Calculated properties

When a 2D form of ordered In0.5Ga0.5S (uniaxial ε = +1% along the shortest lattice translation) is calculated with GLLB-SC, the hole eff. mass (directional harmonic avg.) is 3.656 mₑ. When Ca2BiNbO6 (space group P4/mmm, No. 123) is calculated with GGA-PBE, the E_f is -2.22 eV/atom. We ran GGA-PBE on ordered Cd0.5Zn0.5S0.5Se0.5 (space group Cm, No. 8) (-3% (010) biaxial strain) and found that its volume is 24.1 Å3/atom. We ran GGA-PBE on ordered Hf1.5Zr0.5N (space group Amm2, No. 38) and found that its volume is 15.7 Å3/atom. We ran PBE+U on Ba3Ta2VO9 (space group P-3m1) and found that its cell parameter a is 5.838 angstrom and its lattice constant c is 7.185 angstrom. We ran revPBE on fcc platinum (external pressure of 3 GPa) and found that its DOS within ~0.2 eV of EF is 1.789 states/eV per atom and its average Fermi velocity is 4.303 10⁵ m/s. When ThCr2Si2-type BaNi2As2 (-2.4% axial strain in the [110] direction) is calculated with MACE-MPA-0 (machine-learned potential), the ΔE vs. the undeformed cell is 1.620 meV/atom and the uniaxial tensile stress (negative in compression) is -1.092 GPa. We ran AIREBO (force field) on carbon (space group Fd-3m, No. 227) (-0.5% (111) biaxial strain) and found that its lowest optical phonon frequency at Γ (imaginary shown as negative) is 1654 cm^-1. We ran GGA-PBEsol on SbO2Br (space group P4/mmm, No. 123) (remark: doubtful) and found that its DOS within ~0.2 eV of EF is 0.397 states/eV per atom. We ran GGA-PBEsol on BaCr2SnO6 (space group P4/mmm, No. 123) (at the lattice parameters of BaTi2SnO6) and found that its net spin moment is 0.40 Bohr magnetons per atom. We ran PW91 on ordered SrZr0.5Hf0.5O3 (space group P4/mcc, No. 124) (remark: doubtful: it includes the strain energy of another functional's geometry) and found that its energy per atom referenced to the I4/m atomic arrangement is 0.148 meV/atom. When Au2ZnSnO4 (space group P-3m1, No. 164) is calculated with GGA-PBEsol, the computed band gap is 0.00 eV. When TaWS4 (space group P-6m2, No. 187) is calculated with PBE+D3(BJ), the elastic stiffness c33 is 70.72 GPa and the elastic stiffness c44 is 14.62 GPa. We ran GGA-PBE on NiSi (space group Pmmn) (+3.6% biaxial strain in the (001) plane, other dimensions held) and found that its DOS within ~0.2 eV of EF is 0.316 states/eV per atom, its average Fermi velocity is 5.475 10⁵ m/s, its ΔE vs. the undeformed cell is 31.26 meV/atom and its avg. in-plane stress (+ = tension) is 11.03 GPa. When ordered Hf0.5Ti0.5I4 (space group P2, No. 3) (-1% axial strain in the [010] direction) is calculated with PBE+D3(BJ), the cell parameter a is 6.913 angstrom, the unit-cell edge length b is 8.158 angstrom, the lattice constant c is 7.081 angstrom, the density is 5.441 g/cm3, the mean NN distance is 2.713 angstrom and the shortest I–neighbor distance in the first coordination shell is 2.582 angstrom. We ran GGA-PBE on LaLuY2O6 (space group P3m1, No. 156) (-1.5% (0001) biaxial strain) and found that its cell parameter a is 3.656 angstrom, its lattice constant c is 12.05 angstrom, its density is 6.998 g/cm3, its mean NN distance is 2.280 angstrom, its shortest Y–neighbor distance in the first coordination shell is 2.196 angstrom and its first-shell Y bond distance (max.) is 2.580 angstrom.